First-principles data

GGA-PBE predicts that a freestanding sheet of ordered Hf₀.₅Zr₀.₅SeTe (remark: doubtful: the cell and its end members may not have kept one structure) has a mixing energy relative to isostructural HfSeTe and ZrSeTe sheets of -0.598 meV/atom.